Calculated properties

HSE run on AgAlS4Zn2 (I-42m) finished: complexity factor of the holes in HSE06 = 1.3, hole mass in HSE06, in the lightest direction = 1.30 mₑ, hole mass in HSE06, in the heaviest direction = 1.58 mₑ, least vertical distance from the holes' band to the next, near its edge, in HSE06 = 0.05 eV, assured complexity factor of the holes in HSE06 = 1.2, assured density-of-states mass of the holes in HSE06 = 1.47 mₑ
r²SCAN run on La6As5Se (C2/m) finished: density = 6.03 g/cm³, energy above competing phases = -5 meV/atom, cohesive energy = 5.32 eV/atom, states at Fermi level = 0.21 per eV per atom
r2SCAN, against HSE06's band edges run on B3 OZn, N substitutional on O (N_O) finished: defect's acceptor level, above the valence-band top = 1.61 eV, defect's deepest level, from the nearer band edge = 0.79 eV
HSE run on Ge2MgO7Sr2 (P-42_1m) finished: volume = 15 Å³/atom
r²SCAN run on Hf2Ta2C3 (C2/m), (31-1) surface (remark: on (31−1), next to Hf and Ta) finished: energy of H2O's fragments side by side in r2SCAN = -2.26 eV
r²SCAN run on InNZr3 (Cmcm) finished: elongation of the equilibrium shape = 1.02, flatness of the equilibrium shape = 1.071, share of the equilibrium shape on its main form of face = 27 %, mean surface energy of the equilibrium shape = 1.78 J/m², formation energy of a 5 nm particle = -0.799 eV per atom, sphericity of the equilibrium shape = 0.95
r²SCAN run on Hf2TiN3 (I4/mmm), interstitial F finished: volume that one added F atom takes up = 11.1 Å³, change of the cell's net moment with one F atom added = 0.00 μB
r2SCAN+rVV10 run on Bi2Sb2Te3 (R-3m) finished: net magnetic moment = 0.0 μB/atom
r²SCAN run on HfRhSn (P-62c) finished: calculated band gap = 0.0 eV
r²SCAN run on Nb15IrC8 (Cm) finished: volume = 14 Å³/atom
r²SCAN run on Sr4PdO6 (R-3c) finished: density = 5.65 g/cm³, energy above competing phases = -29 meV/atom, cohesive energy = 5.01 eV/atom
r2SCAN+rVV10 run on Bi2Se6Sn3 (R-3m) finished: formation energy = -0.4 eV/atom